DFT results

Formula	Symmetry	measured	Functional	Remark	Result
InTaO3	R-3	-	r2SCAN	-	V/N 17.6 Å³/atom
Cs2AgAuCl6	I4/mmm	-	r2SCAN	-	net magnetic moment μ 0.00 μB/atom
BaCuP	P63/mmc	-	PBEsol	-	electrical resistivity due to phonon scattering at 300 K along the least resistive direction 39.04 micro-ohm cm; resistivity anisotropy ρ_max/ρ_min 2.40; electron-phonon resistivity at 77 K in the Ziman approximation 7.66 micro-ohm cm; relative temperature coefficient of the electron-phonon resistivity, d(ln ρ)/dT, at 300 K 0.36 % per K; electron mean free time in the Drude model at 300 K 23.7 fs; plasma frequency (PBEsol) 2.06 eV
La2Te3Cl	P21/c	-	r2SCAN	-	V/N 30.7 Å³/atom
Yb3AuHg2Cd3	P-62m	-	r2SCAN	-	ρ_calc 11.15 g/cc; E_hull (compound itself excluded from the hull) 9 meV atom⁻¹; cohesive energy per atom 2.06 eV per atom; DOS at the Fermi level 0.97 per eV per atom
Ti2BeGe2	P4/mbm	-	r2SCAN	-	net magnetic moment μ 0.00 μB/atom
RbBrCl2	Pnma	-	r²SCAN+rVV10	-	ρ_calc 3.26 g/cc; cohesive energy per atom 2.53 eV per atom
BaYO(BO3)	P-6	-	r2SCAN	-	net magnetic moment μ 0.00 μB/atom
NaPaO3	R-3	-	HSE06	-	computed direct band gap 5.42 eV
YSeCl	Pmmn	-	r²SCAN+rVV10, averaged at 300 K	-	direction-averaged hole mass 0.76 m0
LiLaAl2	Fm-3m	-	r2SCAN	-	ρ_calc 3.65 g/cc; E_hull (compound itself excluded from the hull) 206 meV atom⁻¹; cohesive energy per atom 3.37 eV per atom; DOS at the Fermi level 0.27 per eV per atom
Ca3GeN	Pm-3m	-	r²SCAN+rVV10	the magnetic order is undecided	net magnetic moment μ 0.10 μB/atom
CaZrF6 (calcium zirconium hexafluoride)	Cmme	-	r2SCAN	-	electronic part of the relative permittivity (ε_el) 2.42; min. optical phonon freq. (Γ point) -36 cm^-1; maximum zone-center phonon frequency with LO-TO splitting 645 cm^-1
RbNa2Sc(BO3)2	P-3m1	-	BEEF-vdW	-	V/N 14.9 Å³/atom
BaGa2Al2	I4/mmm	-	r2SCAN	-	spectral width of the hyperbolic region 0.00 eV; chroma √(a*² + b*²) 3; CIE L* 82; color coordinate a* -2; yellowness (b*) -1; lowest of the three principal plasma energies 2.44 eV
SnWO4 (tin(II) tungstate)	P21/c	SnWO4 (β, cubic, P213): band gap 2.6 eV	HSE06	-	computed direct band gap 3.16 eV
half-Heusler MgCuSb	F-43m	-	anisotropic Eliashberg theory in PBEsol	-	critical temperature within the anisotropic Migdal–Eliashberg formalism 0.0 K
RuZn	Pm-3m	-	r2SCAN	-	net magnetic moment μ 0.57 μB/atom
Ca4Cd3	I4/mmm	-	PBEsol	-	electrical resistivity due to phonon scattering at 300 K along the least resistive direction 14.80 micro-ohm cm; resistivity anisotropy ρ_max/ρ_min 1.03; electron-phonon resistivity at 77 K in the Ziman approximation 3.21 micro-ohm cm; relative temperature coefficient of the electron-phonon resistivity, d(ln ρ)/dT, at 300 K 0.34 % per K; electron mean free time in the Drude model at 300 K 12.8 fs; plasma frequency (PBEsol) 5.06 eV
CsAsH2	Cmcm	-	r²SCAN+rVV10	-	ρ_calc 3.81 g/cc; E_hull (compound itself excluded from the hull) -22 meV atom⁻¹; cohesive energy per atom 2.47 eV per atom
CaNbO2F3	Cc	-	r2SCAN	-	V/N 15.0 Å³/atom
CuTe (cupric telluride)	P63/mmc	-	r2SCAN	-	net magnetic moment μ 0.00 μB/atom
ordered Cs0.5K0.5LaO2	C2/m	-	PBEsol	-	V/N 19.5 Å³/atom
CsAgF6	R-3	-	HSE06	-	computed band gap E_g 3.70 eV